First-principles data

trigonal KLiNb2O6 [P-3, trigonal] by r²SCAN+rVV10 -> magnetic moment per atom 0.0 μB per atom
tetragonal KNa2PO4 [I-42m, tetragonal] by r2SCAN -> magnetic moment per atom 0.0 μB per atom
tetragonal Ti8CoOs3 [P4/mmm, tetragonal] by r2SCAN (remark: the magnetic order is undecided) -> magnetic moment per atom 0.0 μB per atom
Y2Co2IrB6 [Cmmm] by r2SCAN -> magnetic moment per atom 0.0 μB per atom
tetragonal magnesium telluride [P4_2/mnm, tetragonal] by r²SCAN+rVV10 -> magnetic moment per atom 0.0 μB per atom
rhombohedral GdBrCl [R3m, rhombohedral] by HSE06+D3 -> magnetic moment per atom 2.7 μB per atom
rhombohedral NaYZn2Se4 [R-3m, rhombohedral] by r²SCAN+rVV10 -> magnetic moment per atom 0.0 μB per atom
triclinic dipotassium dicarbonate [P1, triclinic] by r2SCAN -> magnetic moment per atom 0.0 μB per atom
AgZn2AlTe4 [I-42m] by HSEsol -> magnetic moment per atom 0.0 μB per atom
EuHPO4 [P21/m] by r²SCAN+rVV10 (remark: the magnetic order is undecided) -> magnetic moment per atom 1.0 μB per atom
orthorhombic Cs3Al2H5 [Amm2, orthorhombic] by HSE06 -> magnetic moment per atom 0.0 μB per atom
monoclinic Li2Mn3Fe2O10 [Cm, monoclinic] by r²SCAN+U -> magnetic moment per atom 0.2 μB per atom